DFT results

We ran HSE06 on arsenic at the oxygen position in wurtzite ZnO in P6_3mc (charge 0, spin 1/2, about Cs symmetry, nucleus: As with 4 Zn at 2.33 to 2.35 Å, part of the defect and with the most spin) and found that its ⁷⁵As nuclear quadrupole coupling constant is 267 MHz, its asymmetry parameter η is 0.04, its atomic spin population (Voronoi partitioning) is 0.533 electrons, its atomic s spin population ρs (PAW sphere) is 0.002 electrons, its p-projected spin magnetization within the atom's PAW sphere is 0.310 electrons and its d-orbital spin population in the atom's PAW sphere is 0.002 electrons.
We ran HSE06 on a vacancy of As next to interstitial H in zinc-blende GaAs in F-43m (charge +1, spin 1/2, about Cs symmetry, nucleus: As with 4 Ga at 2.44 to 2.46 Å, 2.46 Å from the atom with the most spin) (remark: this charge is never the stable one) and found that its ⁷⁵As nuclear quadrupole coupling constant is 16.5 MHz, its asymmetry parameter η is 0.79, its atomic spin population (Voronoi partitioning) is 0.072 electrons, its atomic s spin population ρs (PAW sphere) is 0.006 electrons, its p-projected spin magnetization within the atom's PAW sphere is 0.030 electrons and its d-orbital spin population in the atom's PAW sphere is 0.002 electrons.
We ran PBEsol on HSE06 geometries on the complex formed by phosphorus at the silicon position and arsenic at the silicon position in quartz (SiO2) in P3_221 (charge -1, spin 1/2, about C1 symmetry, nucleus: As with 3 O at 1.82 to 2.07 Å, part of the defect and with the most spin) (remark: this charge is never the stable one) and found that its ⁷⁵As nuclear quadrupole coupling constant is -236 MHz and its atomic spin population (Voronoi partitioning) is 0.646 electrons.
We ran HSE06 on arsenic at the oxygen position in monoclinic HfO2 (charge 0, spin 1/2, on the O site with 3 Hf at a mean 2.08 Å, about C1 symmetry, nucleus: As with 4 Hf at 2.46 to 2.79 Å and 3 O at 2.59 to 2.79 Å, part of the defect and with the most spin) (remark: this charge is never the stable one) and found that its ⁷⁵As nuclear quadrupole coupling constant is 272 MHz, its asymmetry parameter η is 0.47, its atomic spin population (Voronoi partitioning) is 0.573 electrons, its atomic s spin population ρs (PAW sphere) is 0.007 electrons, its p-projected spin magnetization within the atom's PAW sphere is 0.333 electrons and its d-orbital spin population in the atom's PAW sphere is 0.004 electrons.